DFT results

In2CrS4 [Imma], element: Cr by r²SCAN+U+V -> mean U_LR (r2SCAN) 6.54 eV, average intersite interaction V with the ligands from r2SCAN linear-response theory 0.55 eV